First-principles data

rev-vdW-DF2 predicts that the reaction Ir(C2H4)(Cp)* → Ir(Cp)* + C2H4* on Al/Ir-terminated IrAl(110) (remark: this method missed its lab check) has a forward activation barrier from the adsorbed reactant of 1.27 eV.
RPBE//rev-vdW-DF2 gives the reaction SiH2I2* → SiH2I* + I* on Si/Ti-terminated C54-TiSi2(131) (axes a < b < c) (remark: an adsorbate has partly split; it probably has a faster way to split) a forward activation barrier from the adsorbed reactant of 0.07 eV.
rev-vdW-DF2 gives the reaction SiCl2* → SiCl* + Cl* on Si-terminated IrSi(011) (axes b < a < c) (remark: this method missed its lab check) a forward activation barrier from the adsorbed reactant of 0.36 eV and an ETS relative to the gas-phase reactant of -2.68 eV.
rev-vdW-DF2 predicts that C2H6* dissociation to 2 CH3* on the Al termination of RuAl(100) (remark: this method missed its lab check) has a forward activation barrier from the adsorbed reactant of 2.45 eV and an ETS relative to the gas-phase reactant of 2.25 eV.
rev-vdW-DF2 gives the reaction CHNH(a) → HCN(a) + H(a) on PtSi(011), Si termination, b < a < c axis convention (remark: this method missed its lab check) a forward activation barrier from the adsorbed reactant of 1.44 eV.
RPBE//rev-vdW-DF2 predicts that the reaction C2H5* → CH3CH* + H* on Al-terminated θ-CuAl2(001) has a forward activation barrier from the adsorbed reactant of 1.64 eV.
optB88-vdW//rev-vdW-DF2 gives the reaction Al(CH3)BrCl* → Al(CH3)Br* + Cl* on Al/Sc-terminated Al3Sc(111) (remark: the same calculation in rev-vdW-DF2 missed its lab check) a forward activation barrier from the adsorbed reactant of 0.16 eV and an ETS relative to the gas-phase reactant of -1.73 eV.
optB88-vdW//rev-vdW-DF2 predicts that c-[C(C)CCCCHCH]* → CC(C)CHCHCC* on Ru(10-15) (remark: the same calculation in rev-vdW-DF2 missed its lab check) has a forward activation barrier from the adsorbed reactant of 0.79 eV.
r2SCAN+rVV10//rev-vdW-DF2 gives the reaction CNH* → CN* + H* on Mo/N-terminated β-Mo2N(001) (remark: the same calculation in rev-vdW-DF2 missed its lab check; the program warned about an electronic state) a forward activation barrier from the adsorbed reactant of 0.85 eV.
rev-vdW-DF2 predicts that the surface step cyclo[C(CH2CH3)(SiH2)CHCHCHCH]* → cyclo[C(CH2CH3)(SiH)CHCHCHCH]* + H* on the Ni-terminated δ-Ni2Si(100) surface, axes b < a < c (remark: this method missed its lab check) has a forward activation barrier from the adsorbed reactant of 0.20 eV.
optB88-vdW//rev-vdW-DF2 gives the elementary step CH3CH2CH2* + * → CH3CHCH2* + H* on tetragonal MoSi2(112) with Si termination (remark: the same calculation in rev-vdW-DF2 missed its lab check; the barrier may be too low, as DFT didn't follow the whole path) a forward activation barrier from the adsorbed reactant of 1.77 eV.
optB88-vdW//rev-vdW-DF2 predicts that the reaction CH3CCH2* → CH3* + CH2C* on N/Ti-terminated TiN(100) (remark: the same calculation in rev-vdW-DF2 missed its lab check) has a forward activation barrier from the adsorbed reactant of 1.54 eV.